When a neutral Rb vacancy (VRb) in RbBF4 (Cmcm, No. 63) (36-atom supercell) is calculated with DFT-PBEsol, the average displacement of first-nearest-neighbor atoms away from the defect site is 0.061 Å and the max. displacement of host atoms is 0.205 Å.